Computed values

SiO2(101) (α-cristobalite, 4.9 single silanols/nm²), band of the bend of OH bonded to Si (mixed with the bend of OH bonded to Mo; Mo-O stretch of O bonded to Mo; the higher in wavenumber of 2 such; one mode per cell) at the reacting site after the step O-MoOCl3* + H2O → O-MoOCl2(OH)* + HCl (earlier: MoOCl4 binds at O-H and loses Cl as HCl), cell area 1.6 nm² | DFT (PBEsol) (remark: such values missed their lab check in r2SCAN+rVV10; the product may have lower forms) | harm. freq.: 1062 cm-1